Simulation summary

We ran r²SCAN on the V(Te) (q = 0) defect (4-fold site) in a sheet of lanthanum tritelluride (32-atom cell) and found that its mean density of states in a window of roughly ±0.4 eV centred on E_F is 0.500 states/eV per atom.
We ran BLYP on Co substituting for Si (next to 2 C) in CSi3 in P-4m2 (1 in 24) and found that its mean density of states in a window of roughly ±0.4 eV centred on E_F is 0.235 states/eV per atom.
We ran LAK on AuSn2 in Pbca and found that its mean density of states in a window of roughly ±0.4 eV centred on E_F is 0.279 states/eV per atom.
When the P(Ge) defect in Si4Ge3C in P-43m, cubic (1 in 12) is calculated with PBE+D3(BJ), the mean density of states in a window of roughly ±0.4 eV centred on E_F is 0.134 states/eV per atom.
We ran GGA-PBEsol on the Co(Cr) defect in copper thiochromite in I41/amd, tetragonal (1 in 8) and found that its mean density of states in a window of roughly ±0.4 eV centred on E_F is 0.412 states/eV per atom, its spin polarization P close to the Fermi level is 70.56 %, its net spin magnetization integrated over the cell is 17.17 Bohr magnetons and its maximum site-projected spin moment is 2.414 Bohr magnetons.
We ran r2SCAN+D3(BJ) on the In(Sn) defect (next to 1 Ge and 3 Sn) in Sn2Ge3 in Cm, monoclinic (25% In) and found that its mean density of states in a window of roughly ±0.4 eV centred on E_F is 0.159 states/eV per atom.
When the Bi(Ta) defect (3-fold site) in TiTaN2 in P-6, hexagonal (16.7% Bi) is calculated with GGA-PBE, the mean density of states in a window of roughly ±0.4 eV centred on E_F is 0.402 states/eV per atom.
When Al3NiPt in Cm, monoclinic (under -0.5% of biaxial strain in the (11-20) plane) is calculated with GGA-PBEsol, the mean density of states in a window of roughly ±0.4 eV centred on E_F is 0.237 states/eV per atom.